First-principles data

Within optB88-vdW, the point defect Cd_Pd (5-fold site) in TiPd3La2Ge4 [C222] (1/9 substitution) (remark: doubtful: it includes the strain energy of another functional's geometry) is found to have a substitutional energy of 1.31 eV.

the (001) SnInSe3 surface [P-1] (t_film = 14.4 Å) was studied in hybrid DFT (HSE06) (remark: doubtful: it includes the strain energy of another functional's geometry), where its γ_surf equals 0.28 J/m2.

Zn substituting for Ga (site 1 of 2) in InGa3Al2As6 [C2] (1 in 12) was studied in hybrid DFT (HSE06) (remark: doubtful: it includes the strain energy of another functional's geometry), where its substitutional energy equals 1.12 eV.

Within r2SCAN+SOC, the point defect V_Mo^0 in Al4MoTi [I-4m2] (48-atom cell, chemical potentials of the pure elements) (remark: doubtful: it includes the strain energy of another functional's geometry) is found to have a ΔEf of 0.50 eV.

Within hybrid DFT (HSE06), the (010) GaSc3N4 surface [C2/m] (t_film = 7.8 Å) is found to have an ionization energy of 4.08 eV.

Within r2SCAN+SOC, the point defect Zr_Ta (site 2 of 2) in MoW4Ta3 [P4/mmm] (1/12 substitution) is found to have an electronic density of states near the Fermi level (within about 0.4 eV) of 0.585 states/eV per atom.

GaNiV [I4mm] was studied in DFT (PBEsol), where its electronic density of states near the Fermi level (within about 0.2 eV) equals 0.690 states/eV per atom, its ⟨vF⟩ equals 2.812 10⁵ m/s, its G_Hill equals 80.80 GPa, its E_VRH equals 212.0 GPa, its second-order elastic constant C11 equals 267.8 GPa and its second-order elastic constant C12 equals 128.0 GPa.

The point defect Vac_Sb^0 (site 1 of 2) in VSb2Se4 [C2/m] (28-atom supercell) was studied in hybrid DFT (HSE06), where its calculated largest gap near EF equals 1.071 eV, its calculated gap between the highest occupied and lowest unoccupied levels equals 0.000 eV, its total spin moment ms of the cell equals 9 μB and its largest atomic spin magnetic moment equals 2.546 μB.

Within hybrid DFT (HSE06), the (110) CuSc2Mg2 surface [I4/mmm] (t_film = 9.2 Å) (remark: doubtful: it includes the strain energy of another functional's geometry) is found to have a γ_surf of 1.12 J/m2.

Within DFT (PBEsol), the (100) surface of Sr4Sb2O [I4mm] (9.9 Å film) is found to have an electron affinity of 2.37 eV.

Within hybrid DFT (HSE06), the (110) surface of NbNi2Sn [Fm-3m] (6.5 Å film) is found to have an electronic density of states near the Fermi level (within about 0.2 eV) of 0.675 states/eV per atom.

The point defect Cs_Rb in VRb2Cl4Br2 [I4/mmm] (1/8 substitution) was studied in MACE-MPA-0 (machine-learned potential), where its substitutional energy equals -0.15 eV.